Calculations on MnNi2Ga intermetallic [Fm-3m, #225] with WC yield a cell volume per atom of 11.8 Å³/atom.